At the rev-vdW-DF2 level, PH₂/NiSi₂(111) (Si-terminated) shows a shortest adsorbate-to-substrate P–Si bond distance of 2.28 Å and an adsorbate P–H bond length of 1.44 Å.
At the rev-vdW-DF2 level, PF2 adsorbed on Si-terminated PtSi(011) (axes b < a < c) shows a shortest adsorbate-to-substrate P–Si bond distance of 2.34 Å and an adsorbate F–P bond length of 1.60 Å.
At the rev-vdW-DF2 level, atomic P adsorbed on Si-terminated NbSi2(10-12) shows a shortest adsorbate-to-substrate P–Si bond distance of 2.24 Å and a shortest adsorbate-to-substrate P–Nb bond distance of 2.67 Å.
According to rev-vdW-DF2, PF3 adsorbed on Ni/Si-terminated NiSi(111) precovered with 13.0 Si per nm² (1.54 nm² cell) (remark: the search may have missed a lower arrangement of the layer) has a shortest adsorbate-to-substrate P–Si bond distance of 2.60 Å and a r_max(F–P), adsorbate-internal bonds of 1.62 Å.